With PBEsol, we obtain for Sn substituting for V in RbVF3 [Pm-3m] (1 in 8) a substitutional energy of 1.7 eV.
With PBE, we obtain for a Ge atom occupying an Al lattice site (site 1 of 2) in defect chalcopyrite ZnAl2Se4 (1 out of 10) a substitutional energy of 2.3 eV.
With MACE-MPA-0 (machine-learned potential), we obtain for Sb substituting for Si in Si2N2O [Cmc21] (1 in 12) a substitutional energy of 5.8 eV.
With PET-OMAD-S (machine-learned potential), we obtain for a Sb atom occupying a Sn lattice site (site 2 of 2) in ordered Sn0.2Ge0.8 [Cm] (1 out of 6) a substitutional energy of 0.4 eV.
With LDA, we obtain for a W atom occupying a Ta lattice site in Ta2O5 [Pbam] (1 out of 8) (remark: doubtful: it includes the strain energy of another functional's geometry) a substitutional energy of 3.4 eV.
With PBEsol, we obtain for Cd substituting for Al (site 3 of 6) in GaAl6P7 [Cm] (1 in 18) (remark: doubtful) a substitutional energy of 2.0 eV.
Calculations on a Cl atom occupying an O lattice site in beta-TaNO [P21/c] (1 out of 8) with r2SCAN yield a substitutional energy of 5.5 eV.
With r2SCAN, we obtain for a Bi atom occupying a Sn lattice site (next to 6 Au) in AuCuSn2 [P-6m2] (1 out of 16) (remark: doubtful) a substitutional energy of 0.5 eV.
Calculations on a substitutional Ga atom in alpha-Sn (1 out of 32) with PBEsol (remark: doubtful) yield a substitutional energy of -0.1 eV.
Calculations on a Bi atom occupying a Te lattice site in 1T-PtTe2 (1 out of 18) with PBE+D3(BJ) yield a substitutional energy of 0.1 eV.
With LDA, we obtain for a Bi atom occupying a Sn lattice site (site 1 of 2) in SnPtS4 [P3m1] (1 out of 6) (remark: doubtful: it includes the strain energy of another functional's geometry) a substitutional energy of 1.3 eV.
Calculations on Br substituting for Cl in alpha-BeCl2 [Ibam] (1 in 20) with rVV10 yield a substitutional energy of 0.6 eV.
With PET-MAD-S 1.6 (machine-learned potential), we obtain for an As atom occupying a Ge lattice site in WGeSi [I4mm] (1 out of 9) a substitutional energy of 0.3 eV.
With r2SCAN, we obtain for a Sb atom occupying a Sn lattice site (site 1 of 3) in ordered Si0.5Sn0.5 [P3m1] (1 out of 12) (remark: doubtful: it includes the strain energy of another functional's geometry) a substitutional energy of 0.7 eV.
Calculations on a Br atom occupying a S lattice site in rhombohedral Cr2S3 [R-3] (1 out of 18) with r2SCAN yield a substitutional energy of 0.4 eV.
Calculations on a La atom occupying a Ba lattice site in Ba2CaMoO6 [I4/m] (1 out of 6) with PBE yield a substitutional energy of -0.6 eV.